DFT results

GeHSe [Immm] by r2SCAN+rVV10 shifted to the HSE06 gap => refractive index at long wavelengths 4.10, electronic permittivity 16.8, refractive index at 589 nm 7.89, birefringence at long wavelengths 2.150, birefringence at 589 nm 6.575, onset of direct absorption at 1 per μm 1.35 eV